Computed values

At the r²SCAN+rVV10 level, Nb2CSe2 in P3m1, No. 156 shows a computed VBM–CBM gap of 0.00 eV.
At the r²SCAN+U level, a neutral O-site vacancy (VO) in Li3Ni2TiO6 in C2, No. 5 shows a change in total supercell magnetisation on introducing a vacancy of 0.00 μ_B.
At the r²SCAN level, CuNi2SnTe2 in P63/mmc, No. 194 shows a volume of 18.7 Å3/atom.
According to r²SCAN, the (1 1 0) surface of La3Lu2Al3O12 in Ia-3d, No. 230 (remark: perhaps lowered by a distortion) has a specific surface energy of 2.15 J/m2.
At the r²SCAN level, K4Zn3H2F8 in I4/mmm, No. 139 shows a formation enthalpy of -2.30 eV atom⁻¹.
According to r²SCAN, MgTiS2 in P63/mmc has a formation enthalpy of -1.53 eV atom⁻¹.
At the RPBE level, the (100) surface of RuRh in Pmma shows an E_ads(N) from RPBE of -0.57 eV, an E_ads(O) from RPBE of -0.08 eV and a nitrogen adsorption energy minus oxygen adsorption energy calculated with the RPBE functional of -0.48 eV.
According to G0W0 from r²SCAN, K2PdSnS4 in I4/mcm, No. 140 (start: r²SCAN) has a minimum direct gap from r²SCAN-based G₀W₀ of 2.92 eV and a difference between the direct and fundamental band gaps (G0W0 from r2SCAN) of 0.16 eV.
At the r²SCAN+rVV10 level, Ba2Sr2AuBi2 in R-3m, No. 166 shows a volume of 38.3 Å3/atom.
According to r²SCAN, LaOs2GeSi in I4mm, No. 107 has a net magnetization of 0.00 Bohr magnetons per atom.
At the r²SCAN+rVV10 level, Cd4AuAl(BF4)4F12 in P-1, No. 2 shows a volume of 11.9 Å3/atom.
At the r²SCAN+rVV10 level, the (1 0 0) surface of CdZnSn2N4 in Pc, No. 7 shows a specific surface energy of 1.74 J/m2.
At the r²SCAN level, Ta26C27 in R-3m shows a formation enthalpy of -0.64 eV atom⁻¹.
According to r²SCAN+rVV10, Ba2ThAs2Se in R-3m, No. 166 has a net magnetization of 0.00 Bohr magnetons per atom.
At the r²SCAN level, the (1 0 1) surface of ZrBi2 in I4/mcm, No. 140 shows a specific surface energy of 0.85 J/m2.
At the r²SCAN level, CaPd2O5 in P-1, No. 2 shows a formation enthalpy of -1.24 eV atom⁻¹.